Q: What does r²SCAN+rVV10 give for cadmium(II) selenide (#59)?
A: The E_above_hull is 94 meV atom⁻¹, the E_coh is 2.65 eV/atom and the density is 5.19 g/cc.
When CdSe (P63mc) is measured, the cohesive energy is 2.46 eV per atom (Born-Haber cycle) and the density is 5.66 g/cm³.

Task: estimate the r²SCAN+rVV10 result for Cs2GaBr5 (I4mm).
Answer: electron band mass 0.54 m₀

Task: estimate the r2SCAN result for Ca₂MgRh₂Sn₃ (#8).
Answer: C11 96.5 GPa, C12 40.5 GPa, C13 45.8 GPa, C22 132 GPa, C23 68.6 GPa and C33 104 GPa

Task: estimate the r2SCAN result for TiNi₇Sb₂As₂ (#139).
Answer: hyperbolic bandwidth 0.00 eV and average imaginary part of the interband relative permittivity (800–2500 nm) 49

Q: What does HSE06 give for Rb2NaNiCl6 (P-3m1)?
A: The calculated band gap in one spin channel is 3.91 eV.

Q: What does r2SCAN give for La₂Zn₃Ge₆ (#63)?
A: The interband imaginary permittivity ε″ at 0.5 eV is 21, the interband imaginary permittivity ε″ at 0.75 eV is 18, the interband imaginary permittivity ε″ at 1 eV is 21, the interband imaginary permittivity ε″ at 1.25 eV is 24, the interband imaginary permittivity ε″ at 1.5 eV is 28 and the interband imaginary permittivity ε″ at 2 eV is 30.

Task: estimate the r2SCAN result for Y₃Ni₃Cu (#63).
Answer: first-neighbor distance r(Ni–Ni) 2.46 Å, dNN(Ni–Cu) 2.47 Å and dNN(Y–Ni) 2.77 Å

Task: estimate the r2SCAN result for Sc₂Rh₆P (#225).
Answer: Fermi-level density of states 0.79 per eV per atom

Task: estimate the r²SCAN+U result for ZnMnSiO₅ (#2).
Answer: density-of-states mass of conduction electrons 7.9 m₀, effective density of states in the conduction band at room temperature 5.6e+20 cm⁻³, spacing of the two lowest conduction bands in the spin channel of the CBM 0.04 eV, effective hole mass 4.3 m₀, valence band DOS mass 3.4 m₀ and Nv at room temperature 1.5e+20 cm⁻³

Task: estimate the r²SCAN+rVV10 result for Sr2PtBr8 (C2/m).
Answer: E_above_hull 71 meV atom⁻¹, E_coh 3.40 eV/atom, density 4.53 g/cc and energy of formation including the spin-orbit interaction -1.407 eV/atom

Q: What does r²SCAN+rVV10 give for Cs₂TlBr₃ (#12)?
A: The effective mass of holes at an angle of 11° to [101̄] is 3.8 m₀, the effective hole mass parallel to b is 6.2 m₀ and the effective mass of holes at an angle of 11° to [101] is 9.0 m₀.

Task: estimate the r²SCAN shifted to the HSE06 gap result for Na₅H₇S₄O₁₈ (#2).
Answer: long-wavelength refractive index 1.52, electronic contribution to the dielectric constant 2.30, n at 589 nm 1.53, double refraction at long wavelengths 0.032, refractive-index anisotropy at 589 nm 0.032 and Abbe value 86

Task: estimate the r²SCAN+rVV10 result for C₁₆H₂₀FeLiN (#2).
Answer: Vzz at the Li nucleus 0.32 ×10²¹ V/m², Li quadrupolar asymmetry parameter ηQ 0.45, magnitude of the Li quadrupole coupling constant 0.306 MHz, highest zero-field quadrupole resonance frequency of the Li nuclei 0.158 MHz, Vzz at the Fe nucleus 11.1 ×10²¹ V/m² and Fe quadrupolar asymmetry parameter ηQ 0.25

Task: estimate the r2SCAN result for CaSc₃Ni₈ (#160).
Answer: ΔEf -0.38 eV/atom

Q: What does r2SCAN give for Na2Ca3Si3O10 (C2/c)?
A: The C44 is 52.4 GPa, the C55 is 53.5 GPa, the C66 is 54.1 GPa, the C15 is 37.6 GPa, the C25 is 1.3 GPa and the C35 is 16.1 GPa.

Task: estimate the HSE06 result for BaAg₂SnS₄ (#23).
Answer: calculated direct band gap 1.94 eV, calculated fundamental gap including spin–orbit effects 1.39 eV and calculated smallest direct gap including spin–orbit coupling (SOC) 1.94 eV
In the lab, it shows a band gap of 1.88 eV (orthorhombic, single crystal).